With LC-ωPBE-D3(BJ)/SMD//B3LYP-D4, we obtain for the Ge(OH)₃-OGe(OH)₃ + H2C2O4 Ge-O bond-cleavage step in water, on a cluster model of GeO₂ (3 further explicit waters, etchant at 1 mol/L, associative path) (remark: this method missed its lab check; the vibrations don't confirm a saddle) a Gibbs energy of the sixth transition state relative to the separated reactants (Ge-O breaks, 25 °C) of 36.8 kJ/mol.